Q: What does DFT-r2SCAN give for ZnSnAsP [R3m]?
A: The per-axis rms displacement of Zn atoms from equilibrium at 298 K is 0.110 Å, the per-axis rms displacement of Sn atoms from equilibrium at 298 K is 0.099 Å, the per-axis rms displacement of As atoms from equilibrium at 298 K is 0.097 Å and the per-axis rms displacement of P atoms from equilibrium at 298 K is 0.098 Å.

Task: estimate the DFT-r2SCAN result for Ag2SiF6 [C2/m].
Answer: per-axis rms displacement of Ag atoms from equilibrium at 298 K 0.169 Å, per-axis rms displacement of Si atoms from equilibrium at 298 K 0.135 Å and per-axis rms displacement of F atoms from equilibrium at 298 K 0.191 Å

Task: estimate the DFT-r2SCAN result for Cu₂ZnHfS₄ [I-42m].
Answer: per-axis rms displacement of Cu atoms from equilibrium at 298 K 0.140 Å, per-axis rms displacement of Zn atoms from equilibrium at 298 K 0.120 Å, per-axis rms displacement of Hf atoms from equilibrium at 298 K 0.099 Å and per-axis rms displacement of S atoms from equilibrium at 298 K 0.108 Å

Task: estimate the r²SCAN+rVV10 result for Ag₂HgGeTeS₃ [Cm].
Answer: per-axis rms displacement of Ag atoms from equilibrium at 298 K 0.199 Å, per-axis rms displacement of Hg atoms from equilibrium at 298 K 0.188 Å, per-axis rms displacement of Ge atoms from equilibrium at 298 K 0.111 Å, per-axis rms displacement of Te atoms from equilibrium at 298 K 0.143 Å and per-axis rms displacement of S atoms from equilibrium at 298 K 0.138 Å

Task: estimate the DFT-r2SCAN result for Ba2CaSi4B2O14 [I-42m].
Answer: per-axis rms displacement of Ba atoms from equilibrium at 298 K 0.091 Å, per-axis rms displacement of Ca atoms from equilibrium at 298 K 0.082 Å, per-axis rms displacement of Si atoms from equilibrium at 298 K 0.070 Å, per-axis rms displacement of B atoms from equilibrium at 298 K 0.072 Å and per-axis rms displacement of O atoms from equilibrium at 298 K 0.097 Å

Q: What does DFT-r2SCAN give for Ca₃Fe₂N₄ [Imm2]?
A: The per-axis rms displacement of Ca atoms from equilibrium at 298 K is 0.099 Å, the per-axis rms displacement of Fe atoms from equilibrium at 298 K is 0.083 Å and the per-axis rms displacement of N atoms from equilibrium at 298 K is 0.105 Å.

Q: What does DFT-r2SCAN give for BaSnTeO6 [P312]?
A: The per-axis rms displacement of Ba atoms from equilibrium at 298 K is 0.094 Å, the per-axis rms displacement of Sn atoms from equilibrium at 298 K is 0.073 Å, the per-axis rms displacement of Te atoms from equilibrium at 298 K is 0.069 Å and the per-axis rms displacement of O atoms from equilibrium at 298 K is 0.094 Å.

Task: estimate the DFT-r2SCAN result for cesium heptafluoroxenate (CsXeF₇) [P2₁3].
Answer: per-axis rms displacement of Cs atoms from equilibrium at 298 K 0.175 Å, per-axis rms displacement of Xe atoms from equilibrium at 298 K 0.149 Å and per-axis rms displacement of F atoms from equilibrium at 298 K 0.204 Å

Q: What does DFT-r2SCAN give for CuAl₃Se₅ [P1]?
A: The per-axis rms displacement of Cu atoms from equilibrium at 298 K is 0.134 Å, the per-axis rms displacement of Al atoms from equilibrium at 298 K is 0.099 Å and the per-axis rms displacement of Se atoms from equilibrium at 298 K is 0.099 Å.

Q: What does r²SCAN+rVV10 give for Ag₂In₂Te₃S [C2]?
A: The per-axis rms displacement of Ag atoms from equilibrium at 298 K is 0.190 Å, the per-axis rms displacement of In atoms from equilibrium at 298 K is 0.136 Å, the per-axis rms displacement of Te atoms from equilibrium at 298 K is 0.138 Å and the per-axis rms displacement of S atoms from equilibrium at 298 K is 0.135 Å.

Task: estimate the r²SCAN+U result for InAlVF6 [P312].
Answer: per-axis rms displacement of In atoms from equilibrium at 298 K 0.175 Å, per-axis rms displacement of Al atoms from equilibrium at 298 K 0.115 Å, per-axis rms displacement of V atoms from equilibrium at 298 K 0.116 Å and per-axis rms displacement of F atoms from equilibrium at 298 K 0.142 Å

Q: What does DFT-r2SCAN give for CaLaO2(O2) [Cm]?
A: The per-axis rms displacement of Ca atoms from equilibrium at 298 K is 0.093 Å, the per-axis rms displacement of La atoms from equilibrium at 298 K is 0.080 Å and the per-axis rms displacement of O atoms from equilibrium at 298 K is 0.117 Å.

Task: estimate the DFT-r2SCAN result for SmBS₃ [Pna2₁].
Answer: per-axis rms displacement of Sm atoms from equilibrium at 298 K 0.104 Å, per-axis rms displacement of B atoms from equilibrium at 298 K 0.100 Å and per-axis rms displacement of S atoms from equilibrium at 298 K 0.106 Å

Task: estimate the DFT-r2SCAN result for Cr₂ZrO₈ [Pmn2₁].
Answer: per-axis rms displacement of Cr atoms from equilibrium at 298 K 0.123 Å, per-axis rms displacement of Zr atoms from equilibrium at 298 K 0.107 Å and per-axis rms displacement of O atoms from equilibrium at 298 K 0.178 Å

Task: estimate the DFT-r2SCAN result for Cu₂SnS₂ [Pm].
Answer: per-axis rms displacement of Cu atoms from equilibrium at 298 K 0.186 Å, per-axis rms displacement of Sn atoms from equilibrium at 298 K 0.133 Å and per-axis rms displacement of S atoms from equilibrium at 298 K 0.135 Å

Task: estimate the r²SCAN+U result for PbCo₂(HPO₃)₃ [Cm].
Answer: per-axis rms displacement of Pb atoms from equilibrium at 298 K 0.122 Å, per-axis rms displacement of Co atoms from equilibrium at 298 K 0.087 Å, per-axis rms displacement of H atoms from equilibrium at 298 K 0.156 Å, per-axis rms displacement of P atoms from equilibrium at 298 K 0.081 Å and per-axis rms displacement of O atoms from equilibrium at 298 K 0.115 Å

Task: estimate the DFT-r2SCAN result for FeSi₄P₄ [P1].
Answer: per-axis rms displacement of Fe atoms from equilibrium at 298 K 0.054 Å, per-axis rms displacement of Si atoms from equilibrium at 298 K 0.067 Å and per-axis rms displacement of P atoms from equilibrium at 298 K 0.064 Å

Task: estimate the DFT-r2SCAN result for Ba2NbWN5 [Cmc21].
Answer: per-axis rms displacement of Ba atoms from equilibrium at 298 K 0.091 Å, per-axis rms displacement of Nb atoms from equilibrium at 298 K 0.075 Å, per-axis rms displacement of W atoms from equilibrium at 298 K 0.067 Å and per-axis rms displacement of N atoms from equilibrium at 298 K 0.091 Å

Task: estimate the r²SCAN+U result for Cd2FeGeO4 [P1].
Answer: per-axis rms displacement of Cd atoms from equilibrium at 298 K 0.115 Å, per-axis rms displacement of Fe atoms from equilibrium at 298 K 0.100 Å, per-axis rms displacement of Ge atoms from equilibrium at 298 K 0.078 Å and per-axis rms displacement of O atoms from equilibrium at 298 K 0.102 Å

Task: estimate the r²SCAN+rVV10 result for phosphenic fluoride (PO₂F) [P2₁2₁2₁].
Answer: per-axis rms displacement of P atoms from equilibrium at 298 K 0.102 Å, per-axis rms displacement of O atoms from equilibrium at 298 K 0.141 Å and per-axis rms displacement of F atoms from equilibrium at 298 K 0.139 Å

Task: estimate the r²SCAN+U result for GeMoO₄ [I4₁md].
Answer: per-axis rms displacement of Ge atoms from equilibrium at 298 K 0.055 Å, per-axis rms displacement of Mo atoms from equilibrium at 298 K 0.052 Å and per-axis rms displacement of O atoms from equilibrium at 298 K 0.067 Å

Task: estimate the r²SCAN+U result for Zn₂VO₄ [C2/m].
Answer: per-axis rms displacement of Zn atoms from equilibrium at 298 K 0.098 Å, per-axis rms displacement of V atoms from equilibrium at 298 K 0.077 Å and per-axis rms displacement of O atoms from equilibrium at 298 K 0.087 Å

Q: What does DFT-r2SCAN give for CsVP₂S₇ [C2]?
A: The per-axis rms displacement of Cs atoms from equilibrium at 298 K is 0.210 Å, the per-axis rms displacement of V atoms from equilibrium at 298 K is 0.129 Å, the per-axis rms displacement of P atoms from equilibrium at 298 K is 0.123 Å and the per-axis rms displacement of S atoms from equilibrium at 298 K is 0.146 Å.

Task: estimate the DFT-r2SCAN result for Ag₂Al₂Se₃S [C2].
Answer: per-axis rms displacement of Ag atoms from equilibrium at 298 K 0.177 Å, per-axis rms displacement of Al atoms from equilibrium at 298 K 0.107 Å, per-axis rms displacement of Se atoms from equilibrium at 298 K 0.118 Å and per-axis rms displacement of S atoms from equilibrium at 298 K 0.116 Å